Formula	Symmetry	Case	Functional	Result
CoZnO2	R-3m, no. 166	initial space group C2/m	DFT-PBE	ρ 6.584 g cm⁻³; average nearest-neighbour interatomic distance 2.145 Å; unit-cell parameter a 2.989 Å; c 15.29 Å; shortest interatomic distance involving Co 2.145 Å
CsCl-type nickel monoaluminide	-	-2.4% strain applied along the [001] axis	PET-OMat-S (machine-learned potential)	lowest zone-center optical phonon frequency (negative if imaginary) 294.1 cm-1